Formula	Space group	System	Method	Remark	Calculated electronic band gap [eV]
tetragonal Nb₆WPd	No. 139	-	PBEsol	-	0.0
monoclinic Cu₂CdGeSTe₃(010)	No. 8	4.2 Å thick	r²SCAN	-	1.2
rhombohedral Y₂Ir₃Rh	No. 166	-	HSE06	-	0.0
rhombohedral Ta₅W₂(0001)	No. 166	19.5 Å thick	HSE06	-	0.0
rhombohedral TiMoC₂(101̄0)	No. 166	5.3 Å thick	r2SCAN+rVV10	-	0.0
orthorhombic ordered Sn₀.₅Ge₀.₅O₂	No. 47	-	TPSS	-	1.1
RbK2Cl3	Immm	(010) surface, 9.5 Å film	PBE0@PBE	-	6.8
Sr2RhCuO6	-	(100) film, about 10 Å thick, with S for the outermost O	HSE06	doubtful	0.9